Simulation summary

Compound, System, Theory, Remark, Isotropic ⁷⁵As hyperfine coupling a [MHz], Axial ⁷⁵As hyperfine coupling b (A∥ = a + 2b) [MHz]
zinc-blende gallium arsenide, "Co incorporated on the Ga sublattice, charge -1, spin 3/2, about Td symmetry, nucleus: As with 4 Ga at 2.45 to 2.46 Å, 6.18 Å from the atom with the most spin, mean of 12 alike", r2SCAN on HSE06 geometries, the isotropic part lacks core polarization; in a test radical the isotropic part was over 25% off the all-electron value, 8.53, 1.27